First-principles data

Al$_2$SnO(BO$_3$)$_2$ (#155) was studied in r²SCAN, where its E_above_hull equals 118 meV per atom, its crystal binding energy relative to isolated atoms equals 6.16 eV atom⁻¹, its crystallographic density D$_x$ equals 3.05 g/cm^3 and its spin-orbit-corrected formation energy per atom equals -2.594 eV atom⁻¹.

Zr$_4$AgIn$_5$ (#123) was studied in r²SCAN, where its electric field gradient V$_{zz}$ at Ag equals 0.88 ×10²¹ V/m² and its electric field gradient asymmetry η at the silver nucleus equals 0.00.

Within r²SCAN, ZrAl$_2$Ge$_2$ (#63) is found to have a ⟨ε$_2$^inter⟩ (800–2500 nm) of 35.

Within r²SCAN, SrBi$_2$HfO$_6$ (#146) is found to have a number of 6s electrons per bismuth atom in filled states of 1.8, a bismuth 6s band centre (filled states only, valence band top at zero) of -8.26 eV, a number of 6p electrons per bismuth atom in filled states of 1.4, a bismuth 6p band centre (filled states only, valence band top at zero) of -3.54 eV, a number of 5d electrons per hafnium atom in filled states of 1.7 and a hafnium 5d band centre (filled states only, valence band top at zero) of -3.12 eV.

Within r²SCAN, LiNpS$_2$ (#141) is found to have a magnitude of the Np spin magnetic moment with spin-orbit coupling of 3.48 μ_B and a net μ$_{spin}$ (SOC) of 3.87 μB per formula unit.

Within r²SCAN, Sr$_6$CaMg$_5$ (#65) is found to have an unscreened plasma frequency of 2.81 eV, a √⟨v_F²⟩ of 3.42 ×10⁵ m/s, an interconnect figure of merit ρλ of 23.7 ×10⁻¹⁶ Ω m², a ħω_p,min of 2.61 eV, a plasma frequency along the direction where it is highest of 3.11 eV and a resistivity × MFP along the best axis of 19.5 ×10⁻¹⁶ Ω m².

Rh$_2$Se$_3$ (#167) was studied in r²SCAN, where its cell volume per atom equals 19.0 A^3/atom.

Within r²SCAN, RbLiCd$_3$O$_4$ (#8) is found to have an average Rb Bader charge of 0.82 e, an average Li Bader charge of 0.89 e, an average Cd Bader charge of 1.15 e and an average O Bader charge of -1.29 e.